DFT results

r2SCAN ΔSCF on r2SCAN+rVV10 geometries run on amorphous InGaZnO4 with a surface OH density of 6.9 nm⁻², O atom (bonded to 2 O) of intact adsorbed O3, coverage 0.86 per nm² (remark: not checked against measurements; one small patch, and a learned potential made the glass; the surface is metastable, as it has a lower form; a bond of the surface opens) finished: initial-state part of the O 1s shift (relative to O bonded to 2 O in gaseous O3) = -4.88 eV